Simulation summary

Formula & System & Theory & Length of the new Si-Si bond in the product [Å] \\
\hline
Si(100)-(2×1), with one H on each dimer atom & reaction Si-H* + SiH2(NMe2)2 → Si-SiH2(NMe2)* + HNMe2 (ligand exchange on a hydrogen-ended surface), 1.18 nm² cell & r2SCAN+rVV10 & 2.34 \\